Calculated properties

Task: estimate the B2GP-PLYP-D3(BJ)//ωB97X-D3(BJ) result for the gas-phase dissociative ionization e⁻ + ZnMe2(PH3) → ZnMe2 + PH3⁺ + 2 e⁻ (remark: not checked against measurements).
Answer: reaction threshold energy from thermochemistry at 0 K 9.75 eV

Task: estimate the RPBE + defect scattering theory result for Mo on Si's site in Mo5Si3 (I4/mcm) (the 4a Si site) (remark: not checked against measurements).
Answer: orientationally averaged specific residual resistivity (dilute limit) 51.2 μΩ cm per at.%

Q: What does r²SCAN+rVV10 give for the band of the Si-H stretch of SiH bonded to three Si (one mode per cell) at the reacting site before the step Si-H* + HfCl4 → Si-HfCl3* + HCl on dimerized Si(100) slab (2×1 reconstruction, one terminal H per dimer atom) (1.2 nm² supercell)?
A: The harmonic vibrational wavenumber ν̃ is 2156 cm^-1, the anharmonic frequency (Morse estimate) is 2075 cm^-1 and the harmonic frequency with H replaced by D is 1551 cm^-1.

Task: estimate the r²SCAN+rVV10 result for anatase TiO2 with 1 Lu for Ti and 1 Ta for Ti in 8 formula units (lowest arrangement found, stress-free, space group P2) (remark: not checked against measurements; its symmetry isn't settled; 4f levels left out).
Answer: O contribution to the valence band maximum 0.96 and CBM Ti fraction 0.97

Task: estimate the rev-vdW-DF2 result for an ordered monolayer of the alcohol C4H10O (R-OH → RO* + ½ H2, R = butyl) on clean Cu(111) (5.21 × 10¹⁴ molecules/cm², 2 per cell) (remark: this kind of calculation missed its lab check; such changes were mostly too negative).
Answer: overlayer-induced change in work function ΔW -1.60 eV

Q: What does ωB97M-V//r²SCAN+rVV10 give for HCl adsorbed on aminated monoclinic HfO2(001), with 3.8 bridging NH2 and 3.8 bridging OH per nm² (coverage 0.95 per nm², reacted: split into Cl (on Hf) and H (on O), 1 Cl-H bond opened) (remark: not checked against measurements; the surface is metastable, as it has a lower form; other products may be lower)?
A: The reactive adsorption energy from the gas (negative if exothermic) is -1.50 eV.

Task: estimate the ωB97M-V/SMD//B3LYP-D4 with no outer waters result for the water-solvated [WO₂Cl₂(H₂O)₂] complex (distorted octahedral, S = 0).
Answer: energy of the highest occupied molecular orbital -10.863 eV, E_LUMO (possibly a diffuse state) -0.390 eV, solvation energy ΔE_solv in implicit solvent -128.9 kJ mol⁻¹ and total dipole moment 12.35 D

Task: estimate the PBE0-D3(BJ) result for the gas-phase reaction AsCl3 + H2O → AsCl2(OH) + HCl.
Answer: size of the imaginary frequency along the reaction coordinate at the transition state 198 cm^-1, breaking O-H bond length in the transition state 1.096 Å, breaking As-Cl bond length in the transition state 2.723 Å, d(Cl-H) of the forming bond in the transition state 1.689 Å and d(As-O) of the forming bond in the transition state 1.939 Å

Q: What does r²SCAN on HSE06 geometries give for C on O's site in monoclinic ZrO2 (P21/c) (charge +2, spin 1, on the O site with 3 Zr at a mean 2.09 Å, about C1 symmetry, nucleus: O with 4 Zr at 2.15 to 2.28 Å, 2.67 Å from the atom with the most spin) (remark: this charge is never the stable one; the ground state is unsure; in a test radical the isotropic part was over 25% off the all-electron value)?
A: The Fermi contact hyperfine coupling a_iso of ¹⁷O is -7.86 MHz and the oxygen-17 anisotropic hyperfine constant b, defined by A∥ = a + 2b is -2.53 MHz.

Task: estimate the LAK on r²SCAN geometries result for a Ga atom (bonded to 4 O; 3.67 Å from the defect) at an O vacancy (charge 0; the missing O was bonded to 3 In and 1 Ga; nearest metals In at 2.0 Å, Ga at 2.0 Å, In at 2.2 Å, In at 2.5 Å and Zn at 3.5 Å) in amorphous InGaZnO4 of low density (4.75 g/cm³) (remark: such values missed their lab check; a learned potential made the glass; the sign means little, as η is near 1).
Answer: ⁷¹Ga quadrupole coupling constant (C_Q) 23.2 MHz

Task: estimate the detailed balance with unit sticking on optB88-vdW//rev-vdW-DF2 result for Al(CH₃)₂Cl on the mixed aluminum/nickel-terminated NiAl (110) surface (remark: the same calculation in rev-vdW-DF2 missed its lab check on binding energies).
Answer: log10 of the thermal desorption rate constant k_des in s⁻¹ at 200 °C 5.1, log10 of the thermal desorption rate constant k_des in s⁻¹ at 300 °C 7.2 and log10 of the thermal desorption rate constant k_des in s⁻¹ at 400 °C 8.6

Q: What does HSE give for Mg on Si's site next to interstitial H in α-quartz SiO2 (P3221) (charge 0, spin 1/2, about C1 symmetry, nucleus: Mg with 4 O at 1.80 to 1.99 Å, part of the defect, 1.89 Å from the atom with the most spin) (remark: the isotropic part lacks core polarization)?
A: The ²⁵Mg A-tensor eigenvalue closest to zero is 4.57 MHz, the ²⁵Mg principal hyperfine coupling constant of intermediate magnitude is 4.69 MHz and the principal value of A(²⁵Mg) with the greatest magnitude is 5.06 MHz.

Q: What does ωB97M-V//ωB97X-D3(BJ) give for Cl⁺ elimination from InFCl⁺ in vacuum to yield InF (remark: not checked against measurements)?
A: The dissociation energy at 0 K is 6.23 eV.

Q: What does optB88-vdW//PBE0-D3(BJ) give for the gas-phase reaction Sc(N(CH3)2)3 → Sc(N(CH3)2)2 + N(CH3)2 (remark: not checked against measurements)?
A: The enthalpy of reaction at 298 K is 343.0 kJ mol⁻¹.

Task: estimate the PBE0-D3(BJ)//ωB97X-D3(BJ) result for the gas-phase dissociative ionization e⁻ + NbCl4(NHMe) → NbCl3(NHMe) + Cl⁺ + 2 e⁻ (remark: not checked against measurements).
Answer: reaction threshold energy from thermochemistry at 0 K 15.98 eV

Task: estimate the r²SCAN+rVV10 result for acetic acid adsorbed on fluorinated bixbyite Y2O3(111), with 3.1 bridging F per nm² (coverage 0.52 per nm², intact) (remark: at best metastable, as a reacted form is lower in r2SCAN+rVV10).
Answer: surface distortion energy 0.19 eV, adsorbate distortion energy 0.15 eV, interaction energy of adsorbate and substrate frozen in their adsorbed geometries -1.73 eV and non-local dispersion part of the adsorption energy -0.19 eV

Task: estimate the r²SCAN+rVV10//rev-vdW-DF2 result for the reaction CH2OH* → CH2* + OH* on Si-terminated TaSi2(10-12) (remark: not checked against measurements; the surface itself rearranges).
Answer: surface reaction energy ΔE, each adsorbate in its own cell -1.31 eV

Task: estimate the r²SCAN + T-matrix and Boltzmann transport result for Pb on C's site in 3C-SiC (F-43m) (neutral) (remark: this method missed its lab check; rough, as it's largely extrapolated to long waves).
Answer: lattice thermal conductivity at room temperature for a defect concentration of 1 × 10²¹ cm⁻³ 38.6 W/(m·K)

Task: estimate the r²SCAN + harmonic transition-state theory result for interstitial fluorine (Fᵢ) diffusion in CuAl₂ (I4/mcm) (direction of minimum diffusivity, lying in the (001) plane) (remark: not checked against measurements).
Answer: log₁₀[D(100 °C)/(m² s⁻¹)] -25.0, log₁₀[D(400 °C)/(m² s⁻¹)] -16.6, log₁₀[D(800 °C)/(m² s⁻¹)] -12.7, diffusion E_a (local Arrhenius slope, 400 °C) 1.40 eV and common logarithm of the diffusion frequency factor D₀ in m²/s at 400 °C -6.1

Q: What does HSE06 on r²SCAN geometries give for a Ga atom (bonded to 4 O; 3.77 Å from the defect) at an O vacancy (charge +2; the missing O was bonded to 3 Ga; nearest metals Ga at 1.7 Å, Ga at 2.0 Å, Ga at 2.0 Å, Ga at 3.0 Å and Ga at 3.5 Å) in a-Ga₂O₃ (remark: such values missed their lab check; a learned potential made the glass; includes a lasting rearrangement of the glass; the sign means little, as η is near 1)?
A: The ⁷¹Ga quadrupole coupling constant (C_Q) is 2.9 MHz.

Q: What does ωB97X-D3(BJ) give for the oxidative addition reaction Rh(acac)(g) + HI(g) → RhH(acac)I(g) (acac: acetylacetonate)?
A: The I–H distance in the product (broken bond) is 2.85 Å, the MBO(I···H) for the cleaved bond in the product is 0.04, the d(Rh–I) of the new bond in the product is 2.54 Å, the Mayer bond order between the newly bonded Rh and I atoms in the product is 1.06, the d(Rh–H) of the new bond in the product is 1.49 Å and the Mayer bond order between the newly bonded Rh and H atoms in the product is 0.95.

Q: What does r²SCAN+rVV10 give for the reaction Ru(EtCp)(dmpd) → C14H19Ru* + H* (by C-H scission; Ru(EtCp)(dmpd) = (2,4-dimethylpentadienyl)(ethylcyclopentadienyl)ruthenium) at a full inhibitor layer of bis(dimethylamino)dimethylsilane (bound by SiMe2(NMe2)2 → SiC6H17N2* + ½ H2; 1.9 per nm²), less one molecule per cell, on clean Ru(0001) (1.57 nm² surface unit cell) (remark: an unconfirmed saddle)?
A: The Bader net atomic charge of the reacting Ru at the saddle point is 0.05 e, the Bader net atomic charge of the reacting C at the saddle point is -0.12 e and the Bader net atomic charge of the reacting H at the saddle point is -0.02 e.

Task: estimate the harmonic transition-state theory on optB88-vdW//rev-vdW-DF2 result for the reaction CHCCCHCHC* → CCHCHC* + CHC* on Ir(211) precovered with 5.5 O per nm² (1.09 nm² cell) (remark: the same calculation in rev-vdW-DF2 missed its lab check on clean surfaces' barriers; the barrier may be far too high, as the top wasn't joined to the reactant; no saddle, as the path falls straight to the products).
Answer: 200 °C forward rate constant, log10(k/s⁻¹) -1.4, 300 °C forward rate constant, log10(k/s⁻¹) 1.1, 400 °C forward rate constant, log10(k/s⁻¹) 2.8 and log10 of the reverse rate constant in s⁻¹ at 300 °C, per site at unit coverages -3.6

Q: What does PBE0-D3(BJ) give for the gas-phase reaction V(NtBu)(NH2)3 → V(NtBu)(NH2)2 + NH2?
A: The V-N bond length to the leaving ligand in the reactant is 1.852 Å, the sum of Wiberg-Mayer bond orders to the leaving ligand is 0.99, the inverse compliance constant of the breaking bond is 321 N/m, the total Bader charge of the departing ligand in the reactant complex is -0.49 e and the electronic dissociation energy with fragments kept at their geometries in the reactant is 358 kJ mol⁻¹.

Q: What does HSE06 + Boltzmann transport with a constant mean free path give for BaPd (Cmcm) (r²SCAN geometry, a < c < b setting) (remark: not checked against measurements; this method found a gap on its coarse mesh, which may be false)?
A: The relative resistivity change in a transverse magnetic field (orbital effect, averaged over three axes, B times mean free path of 100 T nm) is 8.8 %, the relative resistivity change in a transverse magnetic field (orbital effect, averaged over three axes, B times mean free path of 1000 T nm) is 180 %, the ordinary (orbital) longitudinal magnetoresistance averaged over three axes at a field–mean-free-path product of 100 T nm is 3.3 % and the ordinary (orbital) longitudinal magnetoresistance averaged over three axes at a field–mean-free-path product of 1000 T nm is 33 %.

Q: What does LDA give for wurtzite ZnO with Al on 12.5% of the cation sites and compensating vacancies on 6.25% of the cation sites (stress-free, one quasi-random Zn39Al6O48 cell) (remark: not checked against measurements)?
A: The ε_⊥(0) relative to c at fixed strain is 8.67 and the κ_33 (static, fixed strain) is 10.17.

Q: What does LC-ωPBE-D3(BJ)/SMD//B3LYP-D4 with no outer waters and a literature proton hydration energy give for the binding of NO₃⁻ to [TaO(OH)₃(H₂O)₂] in water with uptake of one H⁺ to form [Ta(NO₃)(OH)₄(H₂O)] and H₂O (ligand, in any protonation state: nitrate) (remark: not checked against measurements, and ωB97M-V/SMD's mean absolute error on binding constants is 8.1 log units)?
A: The log_10 K (25 °C) is 4.5.

Task: estimate the CCSD(T)//ωB97X-D3(BJ) result for the AlCl + O⁻ channel of DEA to gaseous AlOCl (remark: not checked against measurements).
Answer: reaction threshold energy from thermochemistry at 0 K 2.95 eV

Q: What does transition-state theory with Eckart tunneling on ωB97M-V//ωB97X-D3(BJ) give for the gas-phase oxidative addition CoCl2 + HCl → CoHCl3 (remark: this method missed its lab check on rates; in ωB97M-V at 300 °C it's limited by the product's own Gibbs energy, so only an upper bound; spin-contaminated; a species has a lower, rearranged form; needs a change of spin, so may be far slower; may be far slower at low pressure; a path in another spin may be far faster)?
A: The log10 of the reaction probability per collision (100 °C, doublet path, high-pressure limit) is -36.1, the log10 of the reaction probability per collision (200 °C, doublet path, high-pressure limit) is -29.1, the log10 of the reaction probability per collision (300 °C, doublet path, high-pressure limit) is -24.4 and the log10 of the reaction probability per collision (400 °C, doublet path, high-pressure limit) is -21.2.

Task: estimate the a mean-field microkinetic model on optB88-vdW//rev-vdW-DF2 (worse than guessing on published processes) result for thermal ALD of TiSi2 on Si-terminated C49-TiSi2(021) (axes a < c < b) from TiCl4, then SiH2I2 (doses: 10 Pa for 2 s then 100 Pa for 10 s, with 5 s purges) (remark: this model missed its lab check; etching; that may be false, as this functional puts deposition too far uphill).
Answer: net growth per cycle (GPC) of Si at 400 °C -0.63 atoms/nm² and net growth per cycle (GPC) of Ti at 400 °C -0.32 atoms/nm²

Q: What does rev-vdW-DF2//r²SCAN+rVV10 give for the reaction PH3(g) + H* → PH2* + H2(g) (exchange with a surface group; the two bonds swap partners) at a surface Ge atom on H-terminated Ge(001)-(2×1) (surface cell area 2.56 nm²) (remark: not checked against measurements)?
A: The adsorption energy prior to reaction, negative for binding is -0.20 eV, the E(separated products) − E(separated reactants) is -0.36 eV, the reaction energy from separated reactants to adsorbed products, before desorption is -0.39 eV and the desorption energy of the gaseous product is 0.03 eV.

Q: What does rev-vdW-DF2 on r²SCAN+rVV10 geometries give for one In atom on free-standing pristine monolayer 1H-MoSe2 (remark: the same calculation in r2SCAN+rVV10 missed its lab check)?
A: The binding energy at the most stable site, relative to the free atom (positive = bound) is 1.07 eV and the transition-state energy for penetration relative to the free atom is 3.92 eV.